Crystal & Symmetry & Case & Method & Remark & Result \\
\hline
O at the Σ13 (31-40)[0001] symmetric tilt grain boundary in hcp Ru & - & most stable site, one solute atom per 0.83 nm² & DFT-r2SCAN & - & nearest Ru neighbor distance of the O solute 1.96 Å; atoms-in-molecules (AIM) charge of the O solute atom -0.97 e; local magnetic moment of the O solute from Hirshfeld analysis 0.00 μ_B; V_Voronoi of the O solute 10.5 Å^3 \\
a-HfO₂ (6.7 OH/nm²) & - & Ti atom (bonded to 4 Cl, and to O of the surface) of intact adsorbed TiCl4, surface concentration Γ = 0.84 nm⁻² & HSE06 ΔSCF on r²SCAN+rVV10 geometries & its lab check passed, but had no case like this; one small patch, and a learned potential made the glass; its calibration, in a metal, may not carry over; a bond of the surface opens; less sure for a transition metal in a compound & binding energy Eb of the titanium 2p3/2 level with respect to the vacuum level of the surface without adsorbates (calibrated to one measured line) 462.09 eV \\
wurtzite-structure AlN with 16.7% of its cation sites occupied by Gd & - & stress-free, Al₄₀Gd₈N₄₈ SQS supercell, one configuration & DFT (LDA) & not checked against measurements & lattice parameter a 3.208 Å; c-axis lattice parameter 5.061 Å \\
hydroxylated monoclinic ZrO2(-111), with 4.5 bridging OH per nm² & - & reaction MoCl5 → MoCl4* + Cl*, 1.33 nm² cell & rev-vdW-DF2//r²SCAN+rVV10 & not checked against measurements; other bonds change too & final-state energy with products adsorbed, relative to reactants at infinite separation -3.09 eV \\
bulk Y2O3 & Ia-3 & etch reaction 1/2 Y2O3(s) + 3 HCOOH(g) → Y(HCOO)3(g) + 1.5 H2O(g) & HSE06-D3(BJ)//r²SCAN+rVV10 & only r2SCAN+rVV10 has a lab check's verdict & net reaction energy per atom removed 0.69 eV \\
rutile PdO₂ & - & - & r²SCAN+rVV10//rev-vdW-DF2 & has imaginary modes; open d shells are described poorly without a U; only collinear orders in a small cell were searched & total magnetic moment per formula unit 0.23 μ_B; maximum local moment m_max 0.11 μ_B \\
bare (100)-oriented TiN surface & - & ordered monolayer of the thiol C18H38S (R-SH → RS* + ½ H2, R = octadecyl), molecular coverage 3.2 nm⁻², 2 per periodic cell & rev-vdW-DF2 & - & gauche defect count of the molecular tails 0 per cell; number of adsorbate–surface bonds averaged over the molecules 2 per molecule; mean S_ads–Ti_surf bond length 2.63 Å \\
otherwise clean Si(001)-(2×1) surface & - & reaction C3H7* → H* + C3H6(g) (β-hydride elimination; the group's β H atom goes to the Si atom that bore the alkyl) at the two atoms of one dimer (Si-C3H7 and Si-H), periodic surface cell, 2.36 nm² & r²SCAN+rVV10 & - & ZPE correction to the reaction energy, with separated products as the final state -0.17 eV \\
a-SiO₂ (4.1 OH/nm²) & - & inhibitor layer of butyltrihydroxysilane (bound by Si(nBu)(OH)3 + H* → SiC4H11O2* + H2O), simulation cell cross-section 1.45 nm² & rev-vdW-DF2//r²SCAN+rVV10 & r2SCAN+rVV10 missed its lab check on layers' densities and losses; one patch of a glass that a learned potential made; the slab has a lower form & saturation uptake per unit area, until sites run out or further molecules gain over 0.5 eV less than the first 2.8 molecules per nm² \\
InGaZnO₄ (amorphous, low density, 5.24 g/cm³) & - & Ga atom (bonded to 5 O at 1.84 to 2.33 Å), defect-free quenched configuration #7 & DFT-r2SCAN & such values missed their lab check; a learned potential made the glass & ⁷¹Ga quadrupolar coupling constant C_Q 18.9 MHz; electric field gradient asymmetry parameter 0.55 \\
a-InGaZnO (In:Ga:Zn = 5:1:6) & - & In atom (bonded to 5 O and 1 H; to 6 O without the defect; 2.24 Å from the defect) at an O vacancy holding one H (charge -1; as H on metal; the missing O was bonded to 4 In; nearest metals In at 1.7 Å, In at 2.2 Å, In at 2.3 Å, In at 2.6 Å and In at 3.7 Å) & LAK on r²SCAN geometries & such values missed their lab check, which had only other elements; a learned potential made the glass; it may ionize in a larger cell; metals trap two of the electrons, and in HSE06 such forms are almost never as stable as charge +1 & QCC C_Q for In-115 -172 MHz \\
bare Cu(111) versus β-Si3N4(0001) with 6.0 OH and 6.0 NH per nm² & - & initial uptake of HfCl4 after the inhibitor bis(dimethylamino)dimethylsilane (100 Pa; a full layer wherever it stays), precursor at 10 Pa & transition-state theory on optB88-vdW//r²SCAN+rVV10 (no better than guessing on published processes) & r2SCAN+rVV10 missed its lab check on sticking probabilities; first steps on ideal surfaces, not a film's selectivity; the limits are for a further step that takes 1 s or no time; the slab has a lower form; this approach missed its lab check on selectivity; uptake on hydroxylated Si3N4 may be too low & lower limit of lg of the ratio of uptake rates, Cu(111) over hydroxylated Si₃N₄, at 150 °C 3.9; lower limit of lg of the ratio of uptake rates, Cu(111) over hydroxylated Si₃N₄, at 250 °C 1.1; lower limit of lg of the ratio of uptake rates, Cu(111) over hydroxylated Si₃N₄, at 350 °C -0.9; upper limit of the base-10 logarithm of the rate of uptake on Cu(111) relative to that on hydroxylated Si₃N₄ at 150 °C 12.0; upper limit of the base-10 logarithm of the rate of uptake on Cu(111) relative to that on hydroxylated Si₃N₄ at 250 °C 10.6; upper limit of the base-10 logarithm of the rate of uptake on Cu(111) relative to that on hydroxylated Si₃N₄ at 350 °C 9.7 \\